First-principles data

Task: estimate the HISS result for iron replacing gallium neighboring the nitrogen vacancy in wurtzite gallium nitride (M$_{tot}$ = 5 μ_B at q = +3, M$_{tot}$ = 4 μ_B at q = +2, metastable state at q = +3) (remark: such values missed their lab check).
Answer: relaxation energy (charge +3, from the geometry of charge +2) 0.48 eV, Huang Rhys factor (charge +3, from the geometry of charge +2) 9.0, effective phonon energy (charge +3, along the +3/+2 configuration coordinate) 45 meV, relaxation energy (charge +2, from the geometry of charge +3) 0.48 eV, Huang Rhys factor (charge +2, from the geometry of charge +3) 9.2 and effective phonon energy (charge +2, along the +3/+2 configuration coordinate) 45 meV

Q: What does r2SCAN meta-GGA give for C2/m β-Ga$_2$O$_3$ with 8.33% Mn-for-Ga substitution (3.2×10²¹ dopants per cm³) (periodic neutral impurity centers of C$_{1h}$ symmetry, 6 O in the first coordination shell, pristine r2SCAN lattice vectors, non-SOC calculation) (remark: not checked against measurements)?
A: The computed band gap of the undoped host is 2.965 eV.

Q: What does HSE06 on r2SCAN geometries give for an In atom (bonded to 6 O at 2.03 to 2.64 Å) in amorphous In-Zn mixed oxide with a molar In-to-Zn ratio of 1:1 (non-defective cell, melt-quench realization 6) (remark: such values missed their lab check, which had only other elements; a learned potential made the glass)?
A: The quadrupole coupling C_Q of ¹¹⁵In is -406 MHz.

Q: What does DFT (PBEsol) give for Zn/Zr co-doped rocksalt Al$_{0.75}$Sc$_{0.25}$N with 4.17% Zn and 4.17% Zr on the cation sites (relaxed lattice parameters and positions (zero stress), one Al$_{32}$Sc$_{12}$Zr$_2$Zn$_2$N$_{48}$ SQS, no configurational averaging) (remark: the same calculation in r2SCAN+rVV10 missed its lab check)?
A: The energy relative to the wurtzite phase is 76.5 meV per formula unit.

Task: estimate the HSE06 hybrid DFT result for an added N atom (bonded to 2 O at 1.23 to 1.24 Å and 1 In at 2.32 Å; 2.8 Å into the amorphous InGaZnO4 from the interface) at an O vacancy with added N (charge +5; 2.8 Å into the amorphous InGaZnO4 from the interface) in a stack of SiO$_2$ on InGaZnO$_4$ (both amorphous, model 2) (remark: one small model of the interface; includes a wider rearrangement of the stack; an unsure alignment; atoms move off their sites; the defect has rebonded away from its first site).
Answer: intrinsic-atomic-orbital (IAO) charge of N (ground state) 0.35 e

Task: estimate the PBE0-D3(BJ)//ωB97X-D3(BJ) result for the protolytic cleavage of a ligand from Zn(C$_2$H$_5$)$_2$ by (CH$_3$)$_3$CNH$_2$ yielding Zn((CH$_3$)$_3$CNH)(C$_2$H$_5$) and C$_2$H$_6$ in the gas phase (remark: the same calculation in ωB97M-V missed its lab check on activation energies).
Answer: activation enthalpy at 298 K (from separated reactants, singlet path) 79.1 kJ/mol

Task: estimate the r2SCAN+rVV10 result for the etch step (*O)3SiCl + Cl2(g) → (*O)2SiCl2 + *OCl (Cl2 breaking the Si-O back bond) on α-cristobalite SiO$_2$(101) slab terminated with Cl at an areal density of 4.9 nm⁻² (supercell cross-section 1.63 nm²).
Answer: computed gap of the thin slab with its surface states (before the step) 6.80 eV, computed gap of the thin slab with its surface states (at the transition state) 3.87 eV and computed gap of the thin slab with its surface states (with the products adsorbed) 3.88 eV

Q: What does HISS give for sulfur replacing oxygen neighboring the hydrogen interstitial in baddeleyite-type hafnium oxide (O sublattice position coordinated by 3 Hf atoms, mean separation 2.08 Å, total spin magnetization 1 μB (charge state +2), 0 μB (charge state +1)) (remark: it has rearranged away from the named sites; one charge is never the lowest (negative U); such values missed their lab check)?
A: The relaxation energy (charge +2, from the geometry of charge +1) is 1.21 eV, the Huang Rhys factor (charge +2, from the geometry of charge +1) is 33, the effective phonon energy (charge +2, along the +2/+1 configuration coordinate) is 32 meV, the relaxation energy (charge +1, from the geometry of charge +2) is 1.58 eV, the Huang Rhys factor (charge +1, from the geometry of charge +2) is 40 and the effective phonon energy (charge +1, along the +2/+1 configuration coordinate) is 35 meV.

Task: estimate the HSE06 on r2SCAN geometries result for an O atom (bonded to 1 In, 1 Ga and 2 Zn; 3.08 Å from the defect) at interstitial H (charge +1; as a hydroxyl; nearest metals In at 2.3 Å, In at 2.5 Å, In at 2.6 Å, Zn at 2.7 Å and In at 2.8 Å) in amorphous In-Ga-Zn oxide (In:Ga:Zn = 3:2:1) (remark: such values missed their lab check; a learned potential made the glass).
Answer: quadrupole coupling C_Q of ¹⁷O 2.46 MHz

Task: estimate the r2SCAN meta-GGA result for Bi migration by the vacancy mechanism in TiSi in Pnma (on Si's site, paired with a vacancy of Si, axes b < c < a, rich limits set by the pure elements or spontaneous vacancies, ignoring other compounds) (remark: this method missed its lab check; an upper bound; diffusion in real samples may be far faster).
Answer: activation energy of diffusion with equilibrium vacancies (Ti-rich) 3.65 eV and activation energy of diffusion with equilibrium vacancies (Si-rich) 5.26 eV

Task: estimate the r2SCAN ΔSCF on HSE06 geometries result for a Ga atom (bonded to 3 N at 1.85 to 1.87 Å; 0.0 Å from the defect's centre; 1.1 Å into the GaN from the interface at the Ga face (0001) of GaN) at a Ga dangling bond (backed by three N) (charge +1; 1.1 Å into the GaN from the interface at the Ga face (0001) of GaN) in a stack of SiO$_2$ on the polar planes of GaN (remark: atoms' shifts narrowly missed their lab check; one small model of the interface).
Answer: core-level Ga 2p binding-energy shift (relative to the mean line inside the GaN without the defect) 1.27 eV

Q: What does ωB97M-V//ωB97X-D3(BJ) give for the gas-phase dissociative electron attachment e⁻ + WCl4(OiPr)2 → WCl4(OiPr) + OiPr⁻ (remark: not checked against measurements)?
A: The thermochemical threshold energy at 0 K is 1.07 eV.

Q: What does r2SCAN meta-GGA give for magnesium replacing silicon neighboring the fluorine interstitial in 4H-silicon carbide (at the h site of Si, total magnetic moment 0 μ_B for q = -1 and 1 μ_B for q = -2, metastable configuration for q = -1) (remark: a lower electronic state was found; one charge is never the lowest (negative U); from an extrapolated curve; such values missed their lab check)?
A: The relaxation energy (charge -2, from the geometry of charge -1) is 5.90 eV.

Task: estimate the LAK on r2SCAN geometries result for an O atom (bonded to 2 In and 1 Ga; 2.98 Å from the defect) at an O vacancy (charge 0; the missing O was bonded to 2 In and 2 Ga; nearest metals Ga at 1.5 Å, Ga at 1.7 Å, In at 2.5 Å, In at 2.7 Å and In at 3.6 Å) in amorphous In-Ga oxide (In:Ga = 3:1) (remark: such values missed their lab check; a learned potential made the glass).
Answer: quadrupole coupling C_Q of ¹⁷O 4.81 MHz

Q: What does B3LYP-D4/C-PCM give for the rupture of the Si–N linkage of Si(NH$_2$)$_2$(OH)-NHSiH$_3$, a molecular model of silicon nitride, by HF together with acetic acid in aqueous medium (associative route in 1 M pre-associated etchant with 3 extra explicit solvent waters) (remark: this method missed its lab check; probably overstates the barrier, as another protonated group would leave first; ωB97M-V's Si-N barriers are far below those from measured etch rates)?
A: The Gibbs energy rise at 25 °C (between the two points that set ωB97M-V's barrier) is 21.6 kJ/mol.

Task: estimate the rev-vdW-DF2 result for the reaction CH2C(O)CHC(CH2)O* → CH2C(O)CHC(CH)O* + H* on Rh(100).
Answer: C-H distance in the transition state (breaking bond) 1.61 Å, magnitude of the transition state's imaginary frequency (rigid slab) 806 cm-1, net Bader charge on the adsorbate in the transition state -0.92 e and zero-point correction to the forward barrier -0.16 eV

Task: estimate the harmonic transition-state theory on RPBE//rev-vdW-DF2 result for the reaction Ru(Me-amd)2(CO)2* → Ru(Me-amd)(CO)2* + Me-amd* on Ru(0001) precovered with 5.7 NH per nm² (1.59 nm² cell, Me-amd: N,N'-dimethylacetamidinate) (remark: may be too fast, as any rise to the separated fragments isn't counted).
Answer: log10 of the reaction probability per collision from the gas (300 °C, if the layer doesn't block it) -25.9

Task: estimate the ωB97M-V//r2SCAN+rVV10 result for the ligand transfer F* + AlCl(CH3)2 → Cl* + AlF(CH3)2, which hands Cl to a top Zr atom (originally bonded to 5 F and 3 O; already with 2 Cl in place of as many F) on fluorinated m-ZrO$_2$(-111) with 18.0 F/nm² (1.33 nm^2 surface supercell) (remark: r2SCAN+rVV10 missed its lab check on barriers; the starting surface has a lower form; the surface is metastable, as it has a lower form).
Answer: activation barrier (from the adsorbed state) 0.78 eV, transition-state energy (relative to the separated reactants) -0.72 eV and reverse barrier (from the adsorbed products) 0.32 eV

Task: estimate the RPBE//r2SCAN+rVV10 result for the etch step SF6(g) → F (on 2 Ta) + 4 F (each on 3 Ta) + SF (on 4 Ta) (SF6 breaking its S-F bond) on clean Ta(110) surface (1.23 nm^2 surface supercell) (remark: not checked against measurements).
Answer: adsorption energy before reaction (negative if bound) 0.11 eV and reaction energy (from the separated reactants to the product) -13.75 eV

Task: estimate the RPBE result for cadmium telluride in F-43m (under uniaxial tension along [210], all other stress components relaxed).
Answer: true tensile stress (at 30% tensile strain) 4.86 GPa and true tensile stress (at 32.5% tensile strain) 4.77 GPa

Q: What does r2SCAN ΔSCF on r2SCAN+rVV10 geometries give for an O atom (bonded to H and C; donating an H bond to O) of intact adsorbed acetic acid on La$_2$O$_3$(0001) (hexagonal, hydroxylated, 10.0 OH/nm²) (coverage = 0.83/nm2) (remark: not checked against measurements; one of several forms of this termination; the surface is metastable, as it has a lower form; at best metastable, as a reacted form is lower; a bond of the surface opens)?
A: The initial-state part of the O 1s shift (relative to O bonded to H and C in gaseous AcOH) is -2.81 eV.

Q: What does PBEsol on HSE06 geometries give for Al on Ga's site (charge 0; 2.1 Å into the amorphous InGa3Zn2O8 from the interface; nearest its centre are Al at 0.0 Å, O at 1.8 Å and O at 1.8 Å) in a stack of amorphous Al2O3 on amorphous InGa3Zn2O8 (remark: atoms' shifts narrowly missed their lab check; one small model of the interface)?
A: The initial-state O 1s binding-energy shift caused by the defect (one atom 1.8 Å from the defect's centre, the 3rd highest in value of 3 sorts there) is -0.32 eV, the initial-state O 1s binding-energy shift caused by the defect (one atom 1.8 Å from the defect's centre, the 2nd highest in value of 3 sorts there) is -0.20 eV, the initial-state O 1s binding-energy shift caused by the defect (mean over 2 atoms 1.8 Å from the defect's centre, the highest in value of 3 sorts there) is -0.14 eV, the initial-state O 1s binding-energy shift caused by the defect (one atom 2.7 Å from the defect's centre) is 0.00 eV, the initial-state Ga 2p binding-energy shift caused by the defect (one atom 3.0 Å from the defect's centre) is 0.04 eV and the initial-state Zn 2p binding-energy shift caused by the defect (one atom 3.0 Å from the defect's centre) is 0.03 eV.

Q: What does HSE06 hybrid DFT give for antimony replacing zinc in ordered Mg$_{0.5}$Zn$_{0.5}$Se in P-4m2 (chemically ordered alloy)?
A: The distance from the Sb atom to its nearest neighbour, Se (charge 0) is 2.70 Å, the displacement of the Sb atom from the lattice site (charge 0) is 0.77 Å, the distance from the Sb atom to its nearest neighbour, Se (charge -1) is 2.76 Å and the displacement of the Sb atom from the lattice site (charge -1) is 0.90 Å.

Task: estimate the ωB97M(2) with measured sublimation enthalpies result for the reaction Pt(CH2CHCH2)2(g) + 1/2 O2(g) → Pt(s) + 2 CH2CCH2(g) + H2O(g) (remark: the same calculation in ωB97M-V missed its lab check).
Answer: reaction enthalpy at 298 K -0.65 eV